[r2SCAN+U] rhombohedral CaV(CO3)2 (#148): incompressibility = 101 GPa
[r²SCAN] CaMg2Al2N4 (Cm): B/G ratio = 1.69, longitudinal acoustic velocity = 9.00 km/s, sound velocity vT (shear mode) = 5.17 km/s, average sound velocity = 5.75 km/s, ΘD = 748 K, lower limit of lattice thermal conductivity = 2.1 W/m-K
[r²SCAN] Th2OsPt3Si4 (P-4m2): DOS at EF with SOC = 0.32 per eV per atom
[r2SCAN+rVV10] CsBiMgTe3 (P21/m): average Cs Bader charge = 0.78 e, average Bi Bader charge = 0.85 e, average Mg Bader charge = 1.59 e, average Te Bader charge = -1.08 e
[r²SCAN] rhombohedral Y8PtSe4S3 (#166): CIELAB lightness L* = 64, a* value = 2, CIE 1976 b* coordinate = 9, CIE 1976 a,b chroma = 9
[r²SCAN] VPd2Au (Cmcm): magnitude of the Pd quadrupole coupling constant = 62.1 MHz, highest Pd NQR frequency = 17.8 MHz
[r²SCAN] Ho2Mo3Si4 (P21/c): atomic volume = 17 Å³/atom
[r²SCAN] monoclinic Ca8AuSn2 (#12): formation enthalpy = -0.6 eV atom⁻¹
[r²SCAN] tetragonal Sr2Ru2GeSi (#99): volume-normalised absorption cross-section of a small spherical particle in water over 400–700 nm = 19 μm²/μm³, volume-normalised absorption cross-section of a small spherical particle in water over 700–1350 nm = 7.7 μm²/μm³
[r²SCAN] orthorhombic Pd3Cu2Au3 (#71): elastic modulus c44 = 68.4 GPa, elastic modulus c55 = 78.2 GPa, elastic modulus c66 = 64.9 GPa
[HSE06] Ru2AsP3 (Pm): theoretical smallest valence-to-conduction band separation at the same k-point = 1.63 eV, theoretical Eg^SOC = 0.83 eV
[r²SCAN] orthorhombic Cu2InVSe4 (#40): mean atoms-in-molecules (AIM) basin volume for Cu = 14.3 Å^3, mean atoms-in-molecules (AIM) basin volume for In = 32.8 Å^3, mean atoms-in-molecules (AIM) basin volume for V = 10.3 Å^3, mean atoms-in-molecules (AIM) basin volume for Se = 31.7 Å^3